formula & symmetry & system & experiment & functional & remark & result \\
\hline
hexagonal Ca3Sn & P63/mmc, no. 194 & (0001) surface, thickness t = 8.3 Å & - & optB88-vdW & - & density of states within about 0.2 eV of the Fermi energy 0.555 states/eV per atom \\
orthorhombic LiO3 & Imm2, no. 44 & (010) surface, thickness t = 5.0 Å & - & optB88-vdW & - & density of states within about 0.2 eV of the Fermi energy 0.197 states/eV per atom \\
rhombohedral Sc2InS & R3m, no. 160 & - & - & r2SCAN meta-GGA & - & density of states within about 0.2 eV of the Fermi energy 0.507 states/eV per atom; average Fermi velocity 3.724 10⁵ m/s \\
Ti4Ir3 & P63/m & (0001) surface, 11.0 Å film & - & r2SCAN meta-GGA & - & density of states within about 0.2 eV of the Fermi energy 0.922 states/eV per atom \\
trigonal AuInSb & P3m1, no. 156 & (11-20) surface, thickness t = 10.1 Å & - & r2SCAN meta-GGA & - & density of states within about 0.2 eV of the Fermi energy 0.489 states/eV per atom \\
hcp Co & - & - & ordered moment 1.72 μB (for Co, 0 K, neutron diffraction) & PBEsol+SOC & - & density of states within about 0.2 eV of the Fermi energy 0.861 states/eV per atom; largest on-site spin moment 1.551 μ_B; maximum absolute local orbital moment 0.067 μ_B \\
tetragonal Co4Ga3Ge & P4/mmm, no. 123 & (110) surface, thickness t = 8.0 Å & - & GGA-PBEsol & - & density of states within about 0.2 eV of the Fermi energy 0.595 states/eV per atom; spin polarisation in the vicinity of the Fermi level 1.53 %; largest on-site spin moment 0.249 μ_B \\
tetragonal AuAg4 & I4/mmm, no. 139 & (110) surface, thickness t = 6.1 Å & - & DFT-LDA & doubtful & density of states within about 0.2 eV of the Fermi energy 0.335 states/eV per atom \\
trigonal Ag7Cu2 & P-3m1, no. 164 & - & - & HSE06 hybrid DFT & - & density of states within about 0.2 eV of the Fermi energy 0.233 states/eV per atom \\
Sc2Al3Ge2 & - & (100)-oriented slab, ~10 Å thick, indexed on the ordered crystal's axes, outermost Al replaced by Ga & - & GGA-PBEsol & - & density of states within about 0.2 eV of the Fermi energy 0.537 states/eV per atom \\
tetragonal SrPt2ZnGe & I-4m2, no. 119 & (100) surface, thickness t = 10.8 Å & - & HISS & - & density of states within about 0.2 eV of the Fermi energy 0.351 states/eV per atom \\
tetragonal Co8Al & I4/mmm, no. 139 & - & - & r²SCAN+rVV10 & - & density of states within about 0.2 eV of the Fermi energy 0.605 states/eV per atom; spin polarisation in the vicinity of the Fermi level -52.88 %; largest on-site spin moment 1.836 μ_B \\
monoclinic Sr3NiAg & C2/m, no. 12 & (110) surface, thickness t = 12.0 Å & - & HSE06 hybrid DFT & - & density of states within about 0.2 eV of the Fermi energy 0.628 states/eV per atom \\
tetragonal SrZn2Al2 & I4/mmm, no. 139 & (100) surface, thickness t = 6.3 Å & - & r2SCAN meta-GGA & doubtful & density of states within about 0.2 eV of the Fermi energy 0.596 states/eV per atom \\
orthorhombic CaMg5Ga2 & Immm, no. 71 & (010) surface, thickness t = 12.6 Å & - & r2SCAN meta-GGA & doubtful & density of states within about 0.2 eV of the Fermi energy 0.388 states/eV per atom \\
tetragonal Ni4AgAl5 & P4/mmm, no. 123 & (110) surface, thickness t = 8.1 Å & - & r2SCAN meta-GGA & - & density of states within about 0.2 eV of the Fermi energy 0.451 states/eV per atom \\
monoclinic Hf2TaSe6 & C2/m, no. 12 & - & - & rVV10 & - & density of states within about 0.2 eV of the Fermi energy 0.341 states/eV per atom; modulus of rigidity (Hill average) 17.72 GPa; Young's modulus (Voigt–Reuss–Hill average) 45.78 GPa; ν (Hill average) 0.292 \\
monoclinic Ag4In5 & C2/m, no. 12 & (100) surface, thickness t = 10.0 Å & - & GGA-PBEsol & doubtful & density of states within about 0.2 eV of the Fermi energy 0.388 states/eV per atom \\
SrYSb & I4/mmm & (100) surface, 9.5 Å film & - & r2SCAN meta-GGA & - & density of states within about 0.2 eV of the Fermi energy 1.035 states/eV per atom \\
AlB2 & - & (11-20)-oriented slab, thickness: approx. 8 Å & - & HSE06 hybrid DFT & - & density of states within about 0.2 eV of the Fermi energy 0.148 states/eV per atom \\
tetragonal Hf2Nb2Zn & I4/mmm, no. 139 & - & - & GGA-PBEsol & - & density of states within about 0.2 eV of the Fermi energy 0.986 states/eV per atom; modulus of rigidity (Hill average) 53.08 GPa; Young's modulus (Voigt–Reuss–Hill average) 141.0 GPa; elastic stiffness constant C11 206.6 GPa; elastic stiffness constant C12 106.3 GPa; elastic stiffness constant C13 108.5 GPa \\
monoclinic MnPt2Cu6 & C2/m, no. 12 & (100) surface, thickness t = 10.5 Å & - & GGA-PBEsol & not the ground state & density of states within about 0.2 eV of the Fermi energy 0.466 states/eV per atom; spin polarisation in the vicinity of the Fermi level -6.15 %; largest on-site spin moment 3.472 μ_B \\
rhombohedral Co4Pd & R-3m, no. 166 & - & - & r2SCAN meta-GGA & - & density of states within about 0.2 eV of the Fermi energy 0.789 states/eV per atom; spin polarisation in the vicinity of the Fermi level -63.97 %; largest on-site spin moment 2.006 μ_B \\
triclinic Au13Cu2 & P-1, no. 2 & (100) surface, thickness t = 9.9 Å & - & WC & - & density of states within about 0.2 eV of the Fermi energy 0.309 states/eV per atom \\
monoclinic Ru3CoNi2 & Cm, no. 8 & (010) surface, thickness t = 3.9 Å & - & BEEF-vdW & - & density of states within about 0.2 eV of the Fermi energy 1.344 states/eV per atom; spin polarisation in the vicinity of the Fermi level -8.72 %; largest on-site spin moment 1.805 μ_B \\
RuIrNi2Al4 & R-3m & (11-20) surface, 8.3 Å film & - & r2SCAN meta-GGA & - & density of states within about 0.2 eV of the Fermi energy 0.432 states/eV per atom \\
SrLa2Cu6 & - & (10-10)-oriented slab, approximately 13 Å in thickness, {11-20}-oriented with respect to the parent hexagonal axes & - & HSE06 hybrid DFT & - & density of states within about 0.2 eV of the Fermi energy 0.640 states/eV per atom \\
trigonal ordered In0.5Ga0.5P0.5Sb0.5 & P3m1, no. 156 & - & - & DFT-LDA & - & density of states within about 0.2 eV of the Fermi energy 0.166 states/eV per atom; average Fermi velocity 3.485 10⁵ m/s \\
CaZn3Ge2 & C2/m & (100) surface, 14.4 Å film & - & vdW-DF3-opt2 & - & density of states within about 0.2 eV of the Fermi energy 0.330 states/eV per atom \\
tetragonal RhPdBi4 & P4/mmm, no. 123 & (101) surface, thickness t = 11.6 Å & - & GGA-PBEsol & doubtful: the k-mesh, or the interpolation on it, may be too coarse & density of states within about 0.2 eV of the Fermi energy 0.510 states/eV per atom \\
hexagonal La3Au2Ag3 & P-62m, no. 189 & (10-10) surface, thickness t = 12.9 Å & - & GGA-PBEsol & doubtful & density of states within about 0.2 eV of the Fermi energy 0.869 states/eV per atom \\
tetragonal PdCuIn4 & I422, no. 97 & (100) surface, thickness t = 6.6 Å & - & r2SCAN meta-GGA & doubtful & density of states within about 0.2 eV of the Fermi energy 0.425 states/eV per atom \\